{"compound": "YCuAl4Ge2", "space_group": "R-3m, rhombohedral", "method": "MACE-MPA-0 (machine-learned potential)", "bulk modulus B [GPa]": 81}
{"compound": "LaGaTeSe", "space_group": "Pm, monoclinic", "method": "PET-MAD-S 1.6 (machine-learned potential)", "bulk modulus B [GPa]": 51}
{"compound": "Ge3SSe5", "space_group": "P31m", "method": "rev-vdW-DF2", "bulk modulus B [GPa]": 35}
{"compound": "In2GaPBi2", "space_group": "I-4m2", "method": "DFT-r2SCAN", "bulk modulus B [GPa]": 47}
{"compound": "Y2BiTe", "space_group": "Fd-3m, cubic", "method": "SevenNet-0 (machine-learned potential)", "bulk modulus B [GPa]": 56}
{"compound": "TeSe", "space_group": "Fm-3m, cubic", "method": "PET-OMAD-S (machine-learned potential)", "bulk modulus B [GPa]": 58}
{"compound": "PdAu3In6", "space_group": "P3m1, trigonal", "method": "MACE-MPA-0 (machine-learned potential)", "bulk modulus B [GPa]": 58}
{"compound": "Zr4C", "space_group": "Pm-3m, cubic", "method": "PET-OMat-S (machine-learned potential)", "bulk modulus B [GPa]": 118}
{"compound": "Gd3Sn7", "space_group": "Cmmm", "method": "DFT-PBEsol", "bulk modulus B [GPa]": 64}
{"compound": "MgHg3SeTe3", "space_group": "P3m1, trigonal", "method": "DFT-r2SCAN", "bulk modulus B [GPa]": 41}
{"compound": "C4H6N2S2Pb", "space_group": "Pmmn", "method": "rVV10", "bulk modulus B [GPa]": 13}
{"compound": "Ba2AlGeP", "space_group": "P2_1/m, monoclinic", "method": "DFT-r2SCAN", "bulk modulus B [GPa]": 31}